First-principles data

crystal & space group & functional & result \\
\hline
V-Mo-Co compound VMoCo$_6$ & P4/mmm, #123 & r²SCAN & ΔH$_f$ 0.08 eV atom⁻¹ \\
Fe$_2$Ge$_3$O$_8$ & C2/m, #12 & r2SCAN+U & Fe-site V$_{zz}$ 17.9 ×10²¹ V/m²; electric field gradient asymmetry η at the iron nucleus 0.20 \\
lanthanum magnesium nickel oxide (La$_2$MgNiO$_6$) & C2/m, #12 & r2SCAN+U shifted to the HSE06 gap & refractive index n$_b$ at 589 nm 2.49; refractive index at 589 nm for light polarized at 54° to a 2.50; principal refractive index at 589 nm (axis inclined 19° to c) 2.53 \\
HfV2Ni9 & P4/mmm & r²SCAN & Fermi-level DOS including spin-orbit effects 0.78 per eV per atom; cohesive energy including spin-orbit coupling 4.94 eV atom⁻¹ \\